Computed values

Task: estimate the DFT-PBE result for Hf3Zr2TiN6 (space group Cm) (-1% uniaxial strain along [100]).
Answer: density of states within about 0.4 eV of the Fermi energy 0.350 states/eV per atom, strain energy per atom 1.739 meV/atom and uniaxial stress (tension positive) -4.638 GPa

Task: estimate the DFT-PBE result for Hf4Co7Ge6 (space group Im-3m) (remark: doubtful: the average over energy may be far from the value at the Fermi level itself, and can even change the other way).
Answer: density of states within about 0.4 eV of the Fermi energy 0.445 states/eV per atom

Q: What does GFN1-xTB (tight binding) give for SnSi5Ge5C (space group Pm) (-1% uniaxial strain along [100])?
A: The density of states within about 0.4 eV of the Fermi energy is 0.148 states/eV per atom, the strain energy per atom is 0.633 meV/atom and the uniaxial stress (tension positive) is -0.961 GPa.

Task: estimate the DFT-PBEsol result for Ti3Ta3C4Si2 (space group P3m1).
Answer: density of states within about 0.4 eV of the Fermi energy 0.379 states/eV per atom

Q: What does DFT-PBEsol give for LiCrNbO4 (space group P4322)?
A: The density of states within about 0.4 eV of the Fermi energy is 0.301 states/eV per atom, the spin polarisation near the Fermi level is 28.11 % and the maximum local spin moment is 2.554 Bohr magnetons.

Task: estimate the optB88-vdW result for Ti12In2GaSn (space group P-6m2).
Answer: density of states within about 0.4 eV of the Fermi energy 1.145 states/eV per atom

Task: estimate the DFT-PBE result for GeSi6C6Sn (space group R3m) (+2% uniaxial strain along [11-20]).
Answer: density of states within about 0.4 eV of the Fermi energy 0.118 states/eV per atom, strain energy per atom 3.829 meV/atom and uniaxial stress (tension positive) 5.179 GPa

Q: What does DFT-PBE give for ScCoSi (space group Pnma)?
A: The density of states within about 0.4 eV of the Fermi energy is 0.593 states/eV per atom.